With r2SCAN+rVV10, we obtain for the band of the Si-O stretch of OH bonded to Si and Y (one mode per cell) at the reacting site after the step Y-O-H* + HfCl4 → Y-O-HfCl3* + HCl (earlier: YCp3 binds at O-H and loses Cp as CpH, then H2O replaces the grafted group's Cp with OH, releasing CpH (twice)) on SiO2(101) (α-cristobalite, 4.9 single silanols/nm²) (1.6 nm² surface cell) (remark: one OH had gained or lost an atom beforehand, which the equation doesn't show; the product may have lower forms) a mean length of the stretching bonds of 1.645 Å, a Cartesian force constant between the bond's two atoms (along the bond) of 23.4 eV/Å² and a share of the named motion in the band of 79 %.